Computed values

r2SCAN meta-GGA gives Pt7Pd (Fm-3m, no. 225) (at 6 GPa) an electronic density of states near the Fermi level (within about 0.2 eV) of 1.764 states/eV per atom. WC predicts that Y3Zn2In3 (P-62m, no. 189) has an electronic density of states near the Fermi level (within about 0.2 eV) of 0.612 states/eV per atom. DFT-LDA gives LiMgLa2Ru2Si4 (C222) (+1.5% biaxial strain in the (001) plane) an electronic density of states near the Fermi level (within about 0.2 eV) of 0.779 states/eV per atom. rMS-RPBEl predicts that Ag2Sb2SeS5 (Cm) has an electronic density of states near the Fermi level (within about 0.2 eV) of 0.476 states/eV per atom. DFT-LDA predicts that Zr5Ni4Al (P4/m, no. 83) (+0.8% uniaxial strain along [110]) has an electronic density of states near the Fermi level (within about 0.2 eV) of 0.708 states/eV per atom. DFT (PBEsol) predicts that SrPb2As2 (P-3m1, no. 164) (on the lattice of SrCa2As2) has an electronic density of states near the Fermi level (within about 0.2 eV) of 0.357 states/eV per atom, a C11 of 37.87 GPa, a C12 of 27.42 GPa, a C13 of 52.67 GPa, a C33 of 27.02 GPa and a C44 of 2.22 GPa. r2SCAN meta-GGA predicts that Ni3AlZn2Ga (C2/m) (-0.8% biaxial strain in the (010) plane) has an electronic density of states near the Fermi level (within about 0.2 eV) of 0.483 states/eV per atom, a strain energy Es of 1.541 meV atom⁻¹ and an average in-plane stress (tensile positive) of -2.259 GPa. r²SCAN-L predicts that scandium disilicide (P6/mmm, no. 191) has an electronic density of states near the Fermi level (within about 0.2 eV) of 0.615 states/eV per atom, a mean magnitude of the group velocity on the Fermi surface of 6.039 10⁵ m/s and a relative energy E_rel (reference: Cmcm structure) of 146.8 meV atom⁻¹.